DFT results

interstitial H near the interface of amorphous HfO2 on monolayer WS2, 0.4 Å into the monolayer WS2 from interface 2, bonded to 1 O at charge +1, bonded to 1 Hf at charge -1 by HSE06+D3(BJ) (remark: one site in one model; shallow levels aren't counted) => most stable charge state from VBM to CBM of ML WS2 1 e